baddeleyite-type HfO2, Hf-site Bi, 1 out of 8 by DFT-PBEsol (remark: doubtful: it includes the strain energy of another functional's geometry) -> substitutional energy 9.12 eV
Sb2O5 (Cmcm), N substituting for O (site 3 of 3), 1 in 30 by PBEsol+D3(BJ) (remark: doubtful: it includes the strain energy of another functional's geometry) -> substitutional energy 4.22 eV
MoW3S4Te4 (#6), S-site As (site 2 of 4), 1 out of 8 by DFT (LDA) (remark: doubtful: it includes the strain energy of another functional's geometry) -> substitutional energy 1.57 eV
Hf2MgCaP4 (#123), Mg-site Au, 1 out of 8 by PET-MAD-S 1.6 (machine-learned potential) -> substitutional energy 2.52 eV
sulvanite VCu3S4, vanadium-site Ti, 1 out of 4 by r2SCAN+D3(BJ)-ATM -> substitutional energy -0.33 eV
Cd2AgCCl (#6), Ag-site Ni, 1 out of 6 by DFT (LDA) (remark: doubtful: it includes the strain energy of another functional's geometry) -> substitutional energy 0.13 eV
AlGaP2 (#160), Al-site Ge, 1 out of 7 by DFT-PBE -> substitutional energy 2.12 eV
Sn2Co3S2 (#166), Sn-site Bi (6-fold site), 1 out of 8 by MACE-MPA-0 (machine-learned potential) -> substitutional energy 0.54 eV
TaWS4 (P-3m1), Sc substituting for Ta, 1 in 6 by PBE+D3(BJ) -> substitutional energy 0.00 eV
GeSi2 (#156), Si-site P (next to 4 Si), 1 out of 36 by DFT-PBEsol -> substitutional energy 0.23 eV
3R graphite (C), O on a lattice site, 1 out of 32 by DFT (LDA) (remark: doubtful: it includes the strain energy of another functional's geometry) -> substitutional energy 2.26 eV
Si5Ge3 (P-43m), Ga substituting for Si (next to 3 Ge and 1 Si), 1 in 20 by PET-OMAD-S (machine-learned potential) -> substitutional energy 0.10 eV